zinc-blende InP (F-43m), O on P's site next to Si on In's site, charge +2, atom: O with 1 Si at 1.63 Å and 1 In at 2.26 Å, part of the defect
functional: r2SCAN
QTAIM atomic charge of O in the ground state: -1.47 e

β-Ga₂O₃ (No. 12), pair made of a Ca dopant on a Ga site and a Ga self-interstitial, charge state 0, at the Ga site coordinated by 6 O at 1.94–2.07 Å
functional: r2SCAN
O Bader charge (one atom, 1.1 Å from the defect center): -1.34 e
Ga Bader charge (one atom, 1.8 Å from the defect center): 1.40 e
O Bader charge (one atom, 1.9 Å from the defect center): -1.30 e
Ga Bader charge (one atom, 2.5 Å from the defect center): 1.88 e
O Bader charge (one atom, 2.6 Å from the defect center): -1.33 e
Ga Bader charge (one atom, 2.6 Å from the defect center): 1.89 e

monoclinic ZrO₂ (No. 14), pair made of a Mg dopant on a Zr site and a Si dopant on a Zr site, charge -2, atom: O with 1 Si at 1.64 Å, 1 Mg at 2.01 Å and 1 Zr at 2.07 Å, 1.6 Å from the defect
functional: r2SCAN
QTAIM atomic charge of O in the ground state: -1.51 e
change in O Bader charge relative to the perfect crystal: -0.21 e

a-Al₂O₃ (7.2 OH/nm²), O atom (bonded to C and Si, and to Al of the surface) of intact adsorbed SiPh(OMe)3, adsorption density 0.45 nm⁻²
functional: r2SCAN on r2SCAN+rVV10 geometries
remark: one small patch, and a learned potential made the glass; the surface is metastable, as it has a lower form
Q_Bader of O (ground state): -1.42 e
Bader charge on core-ionised O, counting the hole's positive charge: -0.82 e
increase in the adsorbate's Bader electron population with the core hole (an overestimate of the charge transfer): 0.10

hydroxylated wurtzite ZnO(0001), with 5.6 bridging OH per nm², surface O atom (bonded to H and Zn, and to In of the adsorbate; donating an H bond to O; 0.6 Å above the adsorbate-free surface's top heavy atom) beside the adsorbed product of the step O-H* + InMe2(dmp) → O-InMe(dmp)* + CH4 (dmp = 3-dimethylaminopropyl), coverage 0.92 per nm²
functional: r2SCAN on r2SCAN+rVV10 geometries
remark: the slab has an unscreened polarization field; the product may have lower forms
Q_Bader of O (ground state): -1.34 e
Bader charge on core-ionised O, counting the hole's positive charge: -0.84 e

bare GaAs(110), O atom (in OH; bonded to H, and to Ga of the surface) of the adsorbed product of the step H2O → OH* + H* (H2O dissociates at a bond to H), coverage 0.74 per nm²
functional: r2SCAN on r2SCAN+rVV10 geometries
remark: the product may have lower forms
Q_Bader of O (ground state): -1.23 e
Bader charge on core-ionised O, counting the hole's positive charge: -0.81 e
increase in the adsorbate's Bader electron population with the core hole (an overestimate of the charge transfer): 0.34

monoclinic HfO2 (P21/c), Sc on Hf's site next to a vacancy of O, charge -1, on the O site with 4 Hf at 2.14 to 2.25 Å
functional: r2SCAN
remark: the vacancy's electrons may be shared out unevenly
O Bader charge (one atom, 3.0 Å from the defect center): -1.35 e
Hf Bader charge (one atom, 3.0 Å from the defect center): 2.32 e
O Bader charge (one atom, 3.1 Å from the defect center): -1.30 e
O Bader charge (one atom, 3.2 Å from the defect center): -1.29 e
Hf Bader charge (one atom, 3.4 Å from the defect center): 2.64 e
average Bader charge of 2 O atoms 3.4 Å from the defect center: -1.37 e

pristine NiSi(010) in the Pnma setting with b as the smallest lattice parameter, O atom (bonded to C and Ti, and to Si of the surface; one of 3 alike) of intact adsorbed Ti(OMe)4, adsorption density 0.89 nm⁻²
functional: r2SCAN on r2SCAN+rVV10 geometries
remark: the thin slab distorts; the surface is metastable, as it has a lower form; partly dissociated, with a bond stretched by over 18%
Q_Bader of O (ground state): -1.40 e
Bader charge on core-ionised O, counting the hole's positive charge: -0.86 e
increase in the adsorbate's Bader electron population with the core hole (an overestimate of the charge transfer): 0.52
CLS_max − CLS_min for O 1s over like atoms (initial state): 0.33 eV

hafnon (HfSiO₄), pair made of a N dopant on an O site and the O vacancy, charge +3, atom: O with 1 N at 1.57 Å, 1 Si at 1.72 Å and 1 Hf at 2.16 Å, 1.6 Å from the defect
functional: r2SCAN
QTAIM atomic charge of O in the ground state: -1.09 e
change in O Bader charge relative to the perfect crystal: 0.39 e

ZrSiO₄ (No. 141), pair made of a F dopant on an O site and a H interstitial, charge state 0
functional: r2SCAN
O Bader charge (one atom, 4.2 Å from the defect center): -1.47 e
Zr Bader charge (one atom, 4.5 Å from the defect center): 2.75 e
O Bader charge (one atom, 4.9 Å from the defect center): -1.49 e

pristine hexagonal La₂O₃(0001), surface O atom (bonded to 3 La, and to Hf of the adsorbate; 0.5 Å above the adsorbate-free surface's top heavy atom) beside intact adsorbed HfCp(NMe2)3, adsorption density 0.83 nm⁻²
functional: r2SCAN on r2SCAN+rVV10 geometries
remark: a little less sure, as it converged slowly
Bader charge on core-ionised O, counting the hole's positive charge: -0.83 e

a-InGaZnO₄ (6.9 OH/nm²), O atom (in C7H12NOZr; bonded to H and Zr) of the adsorbed product of the step O-Zr(C5H5)(NMe2)2* + H2O → O-Zr(C5H5)(NMe2)(OH)* + HNMe2 (earlier: ZrCp(NMe2)3 binds at O-H and loses NMe2 as HNMe2), adsorption density 0.86 nm⁻²
functional: r2SCAN on r2SCAN+rVV10 geometries
remark: one small patch, and a learned potential made the glass; the surface is metastable, as it has a lower form; the product may have lower forms
Q_Bader of O (ground state): -1.28 e
Bader charge on core-ionised O, counting the hole's positive charge: -0.79 e
increase in the adsorbate's Bader electron population with the core hole (an overestimate of the charge transfer): 0.19

TiN(001)/monoclinic HfO₂(010)/TiN(001) capacitor with excess oxygen (3.7 atoms/nm²), O atom (bonded to 1 Si at 1.69 Å and 3 Hf at 2.22 to 2.46 Å; bonded to the added Si; 4.3 Å into the monoclinic HfO2(010) from the electrode's outer plane) at Si on Hf's site (3.6 Å into the monoclinic HfO2(010) from the electrode's outer plane) in a stack
functional: r2SCAN
remark: one small model of the interface; includes a wider rearrangement of the stack
topological (Bader) charge of O in the ground state: -1.55 e
occupancy gain of the atom carrying the core hole (states within about ±1 eV of EF): 0.00

HfZrO4 (Pc), La on Hf's site next to Y on Hf's site, polar orthorhombic phase, Hf and Zr in alternate (001) planes, charge 0, atom: O with 1 O at 1.49 Å, 1 Zr at 2.15 Å, 1 Y at 2.25 Å and 1 La at 2.49 Å, 2.3 Å from the defect
functional: r2SCAN
QTAIM atomic charge of O in the ground state: -0.75 e
change in O Bader charge relative to the perfect crystal: 0.57 e

(0001) face of beta-Si₃N₄ bearing 6.0 NH₂ and 6.0 NH species per square nanometre, O atom (in a molecule with no bond to the surface; bonded to H and C; accepting an H bond from N, donating an H bond to N) of intact adsorbed EtCOOH, adsorption density 0.67 nm⁻²
functional: r2SCAN on r2SCAN+rVV10 geometries
Q_Bader of O (ground state): -1.25 e
Bader charge on core-ionised O, counting the hole's positive charge: -0.73 e
increase in the adsorbate's Bader electron population with the core hole (an overestimate of the charge transfer): 0.15

single O atom inserted into amorphous NbN, in one cell, at the highest saddle of the easiest endless path, with nearby atoms Nb 2.16, Nb 2.19, Nb 2.23, N 2.42, Nb 2.51, Nb 2.62, Nb 2.70 Å away
functional: r2SCAN
remark: a learned potential made the glass
atoms-in-molecules (AIM) net charge on the O atom: -1.26 e
approximate partial atomic volume of oxygen: 5.6 Å3
maximum host-atom displacement (N atom): 1.49 Å

α-quartz GeO₂ (No. 152), pair made of an Al dopant on a Ge site and a Si dopant on a Ge site, charge state -1
functional: r2SCAN
O Bader charge (one atom, 3.5 Å from the defect center): -1.26 e
Ge Bader charge (one atom, 3.5 Å from the defect center): 2.53 e
Ge Bader charge (one atom, 3.6 Å from the defect center): 2.51 e
average Bader charge of 2 Ge atoms 3.8 Å from the defect center: 2.52 e
Ge Bader charge (one atom, 4.1 Å from the defect center): 2.53 e
Ge Bader charge (one atom, 4.5 Å from the defect center): 2.50 e

clean In₀.₅Ga₀.₅As(110), O atom (bonded to H and O) of intact adsorbed H2O2, adsorption density 0.69 nm⁻²
functional: r2SCAN on r2SCAN+rVV10 geometries
remark: the alloy is an ordered stand-in; at best metastable, as a reacted form is lower; less sure, as electrons probably drifted into a level that the hole pulls down
Bader charge on core-ionised O, counting the hole's positive charge: -0.43 e
increase in the adsorbate's Bader electron population with the core hole (an overestimate of the charge transfer): 0.65

Ru(0001) slab with an ordered (2×2) overlayer of O adatoms in threefold hcp positions (¼ monolayer), surface O atom (bonded to 3 Ru, and to Al of the adsorbate; 0.1 Å above the adsorbate-free surface's top heavy atom) beside intact adsorbed AlMeCl2, adsorption density 0.99 nm⁻²
functional: r2SCAN on r2SCAN+rVV10 geometries
Q_Bader of O (ground state): -1.25 e
Bader charge on core-ionised O, counting the hole's positive charge: -0.84 e

bare Ge(100) p(2×2) surface with tilted dimers, O atom (bonded to 2 H, and to Ge of the surface) of intact adsorbed H2O, adsorption density 0.78 nm⁻²
functional: r2SCAN on r2SCAN+rVV10 geometries
Q_Bader of O (ground state): -1.22 e
Bader charge on core-ionised O, counting the hole's positive charge: -0.96 e
increase in the adsorbate's Bader electron population with the core hole (an overestimate of the charge transfer): 0.34

bare Cu(100) slab, O atom (bonded to Mo, and to 2 Cu of the surface) of intact adsorbed MoO2Cl2, adsorption density 0.99 nm⁻²
functional: r2SCAN on r2SCAN+rVV10 geometries
remark: at best metastable, as a reacted form is lower
Q_Bader of O (ground state): -0.97 e
Bader charge on core-ionised O, counting the hole's positive charge: -0.70 e
increase in the adsorbate's Bader electron population with the core hole (an overestimate of the charge transfer): 0.84

cubic Y₂O₃ (No. 206), pair made of a Si dopant on an Y site and the Y vacancy, charge state -2, at the Y site coordinated by 6 O at 2.25–2.33 Å
functional: r2SCAN
O Bader charge (one atom, 3.6 Å from the defect center): -1.60 e
O Bader charge (one atom, 3.8 Å from the defect center): -1.42 e
Y Bader charge (one atom, 4.0 Å from the defect center): 2.19 e
O Bader charge (one atom, 4.3 Å from the defect center): -1.42 e
O Bader charge (one atom, 4.6 Å from the defect center): -1.44 e
Y Bader charge (one atom, 4.6 Å from the defect center): 2.19 e

(111)-oriented bixbyite In₂O₃ with a bare surface, O atom (bonded to C, and to In of the surface; accepting an H bond from O) of intact adsorbed acetylacetone (enol), adsorption density 0.56 nm⁻²
functional: r2SCAN on r2SCAN+rVV10 geometries
remark: at best metastable, as a reacted form is lower
Q_Bader of O (ground state): -1.25 e
Bader charge on core-ionised O, counting the hole's positive charge: -0.74 e
increase in the adsorbate's Bader electron population with the core hole (an overestimate of the charge transfer): 0.25

α-cristobalite SiO₂(101) surface with 4.9 single silanol groups per nm², O atom (in C10H10O3Sc; bonded to 2 O) of the adsorbed product of the step O-Sc(C5H5)2* + O3 → O-Sc(C5H5)(C5H5O3)* (earlier: ScCp3 binds at O-H and loses Cp as CpH), adsorption density 0.61 nm⁻²
functional: r2SCAN on r2SCAN+rVV10 geometries
remark: the product may have lower forms
Q_Bader of O (ground state): -0.07 e